NiPtS2 [Pmna], temperature: 300 / Boltzmann equation in PET-MAD, on a structure that the potential relaxed and DFT didn't / coherence (tunnelling) conductivity normalised to total κ_L at 300 K (BTE, MLIP force constants): 0.30 % / τ_4ph⁻¹/τ_tot⁻¹ for heat-carrying phonons at T = 300 K (machine-learned potential, Boltzmann equation): 8.1 % / thermal-conductivity-weighted median phonon mean free path at 300 K from the BTE with a machine-learning interatomic potential: 122.8 nm / κ_ph(300 K) along a from Boltzmann transport with a machine-learned force field: 25.12 W/(m K) / κ_lat along the b axis at 300 K from the phonon Boltzmann equation with a machine-learned potential: 29.00 W/(m K) / c-axis lattice thermal conductivity at 300 K from the Boltzmann transport equation with a machine-learned potential: 33.29 W/(m K)
Sc2O3 [Pbcn], temperature: 300 / Boltzmann equation in PET-MAD, on a structure that the potential relaxed and DFT didn't / coherence (tunnelling) conductivity normalised to total κ_L at 300 K (BTE, MLIP force constants): 8.00 % / τ_4ph⁻¹/τ_tot⁻¹ for heat-carrying phonons at T = 300 K (machine-learned potential, Boltzmann equation): 3.0 % / thermal-conductivity-weighted median phonon mean free path at 300 K from the BTE with a machine-learning interatomic potential: 29.7 nm / κ_ph(300 K) along a from Boltzmann transport with a machine-learned force field: 10.03 W/(m K) / κ_lat along the b axis at 300 K from the phonon Boltzmann equation with a machine-learned potential: 10.25 W/(m K) / c-axis lattice thermal conductivity at 300 K from the Boltzmann transport equation with a machine-learned potential: 8.45 W/(m K) [lab value: Sc2O3 (cubic, Ia-3): thermal conductivity 18 W/(m K)]
Os4Al4Ge3 [P-4c2], temperature: 300 / Boltzmann equation in PET-MAD, on a structure that the potential relaxed and DFT didn't / coherence (tunnelling) conductivity normalised to total κ_L at 300 K (BTE, MLIP force constants): 15.04 % / τ_4ph⁻¹/τ_tot⁻¹ for heat-carrying phonons at T = 300 K (machine-learned potential, Boltzmann equation): 6.1 % / thermal-conductivity-weighted median phonon mean free path at 300 K from the BTE with a machine-learning interatomic potential: 29.9 nm / κ_ph(300 K) along a from Boltzmann transport with a machine-learned force field: 3.14 W/(m K) / κ_lat along the b axis at 300 K from the phonon Boltzmann equation with a machine-learned potential: 3.14 W/(m K) / c-axis lattice thermal conductivity at 300 K from the Boltzmann transport equation with a machine-learned potential: 2.23 W/(m K)
cristobalite-like BPO4, temperature: 300 / Boltzmann equation in PET-MAD, on a structure that the potential relaxed and DFT didn't / coherence (tunnelling) conductivity normalised to total κ_L at 300 K (BTE, MLIP force constants): 0.50 % / τ_4ph⁻¹/τ_tot⁻¹ for heat-carrying phonons at T = 300 K (machine-learned potential, Boltzmann equation): 8.9 % / thermal-conductivity-weighted median phonon mean free path at 300 K from the BTE with a machine-learning interatomic potential: 42.4 nm / κ_ph(300 K) along a from Boltzmann transport with a machine-learned force field: 47.51 W/(m K) / κ_lat along the b axis at 300 K from the phonon Boltzmann equation with a machine-learned potential: 47.51 W/(m K) / c-axis lattice thermal conductivity at 300 K from the Boltzmann transport equation with a machine-learned potential: 40.08 W/(m K)
Cu2CdSnSe2S2 [Fmm2], temperature: 300 / Boltzmann equation in PET-MAD, on a structure that the potential relaxed and DFT didn't / coherence (tunnelling) conductivity normalised to total κ_L at 300 K (BTE, MLIP force constants): 3.00 % / τ_4ph⁻¹/τ_tot⁻¹ for heat-carrying phonons at T = 300 K (machine-learned potential, Boltzmann equation): 21.0 % / thermal-conductivity-weighted median phonon mean free path at 300 K from the BTE with a machine-learning interatomic potential: 141.8 nm / κ_ph(300 K) along a from Boltzmann transport with a machine-learned force field: 4.03 W/(m K) / κ_lat along the b axis at 300 K from the phonon Boltzmann equation with a machine-learned potential: 4.09 W/(m K) / c-axis lattice thermal conductivity at 300 K from the Boltzmann transport equation with a machine-learned potential: 4.00 W/(m K)
HgZnGeTe4 [I-4], temperature: 300 / Boltzmann equation in PET-MAD, on a structure that the potential relaxed and DFT didn't / coherence (tunnelling) conductivity normalised to total κ_L at 300 K (BTE, MLIP force constants): 2.58 % / τ_4ph⁻¹/τ_tot⁻¹ for heat-carrying phonons at T = 300 K (machine-learned potential, Boltzmann equation): 15.3 % / thermal-conductivity-weighted median phonon mean free path at 300 K from the BTE with a machine-learning interatomic potential: 85.7 nm / κ_ph(300 K) along a from Boltzmann transport with a machine-learned force field: 1.60 W/(m K) / κ_lat along the b axis at 300 K from the phonon Boltzmann equation with a machine-learned potential: 1.60 W/(m K) / c-axis lattice thermal conductivity at 300 K from the Boltzmann transport equation with a machine-learned potential: 1.78 W/(m K)
KGaAl2SnP4 [P3m1], temperature: 300 / Boltzmann equation in PET-MAD, on a structure that the potential relaxed and DFT didn't / coherence (tunnelling) conductivity normalised to total κ_L at 300 K (BTE, MLIP force constants): 0.82 % / τ_4ph⁻¹/τ_tot⁻¹ for heat-carrying phonons at T = 300 K (machine-learned potential, Boltzmann equation): 12.0 % / thermal-conductivity-weighted median phonon mean free path at 300 K from the BTE with a machine-learning interatomic potential: 35.9 nm / κ_ph(300 K) along a from Boltzmann transport with a machine-learned force field: 14.69 W/(m K) / κ_lat along the b axis at 300 K from the phonon Boltzmann equation with a machine-learned potential: 14.69 W/(m K) / c-axis lattice thermal conductivity at 300 K from the Boltzmann transport equation with a machine-learned potential: 2.67 W/(m K)
CaGeO3 [Pnma], temperature: 300, grain: 20 / Boltzmann equation in PET-MAD, on a structure that the potential relaxed and DFT didn't / coherence (tunnelling) conductivity normalised to total κ_L at 300 K (BTE, MLIP force constants): 10.08 % / τ_4ph⁻¹/τ_tot⁻¹ for heat-carrying phonons at T = 300 K (machine-learned potential, Boltzmann equation): 6.5 % / thermal-conductivity-weighted median phonon mean free path at 300 K from the BTE with a machine-learning interatomic potential: 23.9 nm / κ_ph(300 K) along a from Boltzmann transport with a machine-learned force field: 7.99 W/(m K) / κ_lat along the b axis at 300 K from the phonon Boltzmann equation with a machine-learned potential: 8.69 W/(m K) / c-axis lattice thermal conductivity at 300 K from the Boltzmann transport equation with a machine-learned potential: 9.37 W/(m K)
HfO2 [I41/amd], temperature: 300, grain: 20 / Boltzmann equation in PET-MAD, on a structure that the potential relaxed and DFT didn't / coherence (tunnelling) conductivity normalised to total κ_L at 300 K (BTE, MLIP force constants): 2.00 % / τ_4ph⁻¹/τ_tot⁻¹ for heat-carrying phonons at T = 300 K (machine-learned potential, Boltzmann equation): 9.0 % / thermal-conductivity-weighted median phonon mean free path at 300 K from the BTE with a machine-learning interatomic potential: 29.3 nm / κ_ph(300 K) along a from Boltzmann transport with a machine-learned force field: 16.22 W/(m K) / κ_lat along the b axis at 300 K from the phonon Boltzmann equation with a machine-learned potential: 16.22 W/(m K) / c-axis lattice thermal conductivity at 300 K from the Boltzmann transport equation with a machine-learned potential: 7.87 W/(m K) [lab value: HfO2 (monoclinic, P21/c): thermal conductivity 1.67 W/(m K) (311 K); HfO2 (phase not stated): thermal conductivity 1.7 W/(m K) (298 K, typical insulator ceramic, specific gravity 9.0)]
NiHfGe2O7 [P1], temperature: 300 / Boltzmann equation in PET-OMat, on a structure that the potential relaxed and DFT didn't / coherence (tunnelling) conductivity normalised to total κ_L at 300 K (BTE, MLIP force constants): 5.51 % / τ_4ph⁻¹/τ_tot⁻¹ for heat-carrying phonons at T = 300 K (machine-learned potential, Boltzmann equation): 6.4 % / thermal-conductivity-weighted median phonon mean free path at 300 K from the BTE with a machine-learning interatomic potential: 35.0 nm / κ_ph(300 K) along a from Boltzmann transport with a machine-learned force field: 4.39 W/(m K) / κ_lat along the b axis at 300 K from the phonon Boltzmann equation with a machine-learned potential: 6.16 W/(m K) / c-axis lattice thermal conductivity at 300 K from the Boltzmann transport equation with a machine-learned potential: 4.50 W/(m K)
Dy2O2S [P-3m1], temperature: 300 / Boltzmann equation in PET-OMat, on a structure that the potential relaxed and DFT didn't / coherence (tunnelling) conductivity normalised to total κ_L at 300 K (BTE, MLIP force constants): 1.00 % / τ_4ph⁻¹/τ_tot⁻¹ for heat-carrying phonons at T = 300 K (machine-learned potential, Boltzmann equation): 6.0 % / thermal-conductivity-weighted median phonon mean free path at 300 K from the BTE with a machine-learning interatomic potential: 54.2 nm / κ_ph(300 K) along a from Boltzmann transport with a machine-learned force field: 14.90 W/(m K) / κ_lat along the b axis at 300 K from the phonon Boltzmann equation with a machine-learned potential: 14.90 W/(m K) / c-axis lattice thermal conductivity at 300 K from the Boltzmann transport equation with a machine-learned potential: 9.70 W/(m K)
BaRu3PtAs12 [R-3], temperature: 300, grain: 50 / Boltzmann equation in PET-MAD, on a structure that the potential relaxed and DFT didn't / coherence (tunnelling) conductivity normalised to total κ_L at 300 K (BTE, MLIP force constants): 2.12 % / τ_4ph⁻¹/τ_tot⁻¹ for heat-carrying phonons at T = 300 K (machine-learned potential, Boltzmann equation): 3.8 % / thermal-conductivity-weighted median phonon mean free path at 300 K from the BTE with a machine-learning interatomic potential: 127.9 nm / κ_ph(300 K) along a from Boltzmann transport with a machine-learned force field: 10.95 W/(m K) / κ_lat along the b axis at 300 K from the phonon Boltzmann equation with a machine-learned potential: 10.95 W/(m K) / c-axis lattice thermal conductivity at 300 K from the Boltzmann transport equation with a machine-learned potential: 11.94 W/(m K)